MACE-MPA-0 (machine-learned potential) predicts that a Se substitutional on S (site 2 of 3) in Pb₃SnS₄ (Pmn2₁, #31) (1 out of 16) has a substitution energy of -0.03 eV. r2SCAN+D3(BJ) predicts that ScGeTaO₆(1 0 0) surface (P4₂nm, #102) (thickness t = 9.3 Å) has an ionization potential of 8.10 eV. PBEsol+DMFT gives a neutral O vacancy (site 3 of 3) in nickel(II) pyrophosphate (C2/m, #12) (33-atom supercell) (remark: not the ground state) a max. long-lived d moment (PM state) of 1.911 μB and a maximum instantaneous local moment of a d shell of 1.935 μB. DFT (PBEsol) predicts that CaLaPd₄Ge₂ (P6̄m2, #187) has a DOS within ~0.4 eV of E_F of 0.570 states/eV per atom. r2SCAN meta-GGA predicts that KSmPdO₃(1 0 0) surface (C2/m, #12) (thickness t = 6.3 Å) (remark: doubtful: the cell isn't fully relaxed) has a maximum site-projected spin moment of 5.019 μB. optB86b-vdW+U gives TiHf₂NbO₈ (Cmm2, #35) a DOS within ~0.4 eV of E_F of 0.066 states/eV per atom, a spin polarization near the Fermi level of 45.22 % and a maximum site-projected spin moment of 0.855 μB. r2SCAN meta-GGA gives ordered AlP₀.₂₅As₀.₂₅Sb₀.₅ (Amm2, #38) a bulk modulus of 67 GPa. HSE06 hybrid DFT gives ordered In₀.₂Ga₀.₈As₀.₈Sb₀.₂(0 1 0) surface (Cm, #8) (thickness t = 6.2 Å) a calculated bandgap of 0.79 eV. DFT (PBEsol) gives K2AuBr4 (P4/mmm) a DOS within ~0.4 eV of E_F of 0.294 states/eV per atom. r2SCAN meta-GGA gives K₂SCl₆(1 1 0) surface (C2/m, #12) (thickness t = 11.1 Å) a specific surface energy of 0.10 J/m2. vdW-DF-C09 predicts that Ca₂LaTaO₆ (C2/m, #12) has a CBM effective mass of 0.76 m₀. DFT-LDA gives a neutral O vacancy (4-fold site) in VNbO₄ (P6̄m2, #187) (24-atom simulation cell, with respect to the elemental phases) (remark: doubtful: it includes the strain energy of another functional's geometry) an E_f of 2.30 eV. r2SCAN meta-GGA gives Sb substituting for Se in Ag2CdSiS3Se (Cm) (1 in 4) a net magnetic moment of the simulation cell (spin only) of 1 μB and a maximum site-projected spin moment of 0.251 μB. vdW-DF gives ordered Cu₂ZnSn₀.₅Ge₀.₅Se₄ (Amm2, #38) (remark: doubtful: it includes the strain energy of another functional's geometry) a formation energy from the elements of -0.30 eV/atom. rVV10 predicts that Sr₂SnI₆ (C2/m, #12) has a lowest zone-centre optic mode frequency (negative when imaginary) of 18.32 cm^-1. r2SCAN meta-GGA gives Sr₂Au₄AgZn₃ (P4̄m2, #115) a DOS within ~0.4 eV of E_F of 0.364 states/eV per atom. DSH predicts that CsTlBr₂ (R3̄m, #166) has a calculated largest gap near E_F of 5.456 eV and a calculated ε(lowest unoccupied) − ε(highest occupied) of 5.456 eV. AM05 gives a Ba substitutional on Sr in SrCu₂O₃ (Pmmn, #59) (1 out of 8) a DOS within ~0.4 eV of E_F of 0.304 states/eV per atom. DFT (PBEsol) gives a Ni substitutional on Pt in SrPt₂Cd₄ (P4₂/mnm, #136) (1 out of 8) a DOS within ~0.4 eV of E_F of 0.381 states/eV per atom. r2SCAN meta-GGA gives a Pd substitutional on Ni in Ni₃In (P6₃/mmc, #194) (1 out of 18) a substitution energy of -0.33 eV. PET-OMat-S (machine-learned potential) gives cobalt phosphoselenide (P2₁/c, #14) a formation energy from the elements of -0.47 eV/atom. HSE06 hybrid DFT gives potassium uranate (I4/mmm, #139) a calculated bandgap of 3.98 eV. HSE06 hybrid DFT predicts that neutral antisite Sb on the As sublattice (site 2 of 3) in ordered InAs₀.₈₇₅Sb₀.₁₂₅ (I4̄2m, #121) (32-atom simulation cell, with respect to the elemental phases) (remark: doubtful: it includes the strain energy of another functional's geometry) has an E_f of 0.41 eV. r2SCAN meta-GGA predicts that Na₃CrO₄(1 0 0) surface (I4̄2m, #121) (thickness t = 5.0 Å) has a specific surface energy of 0.68 J/m2.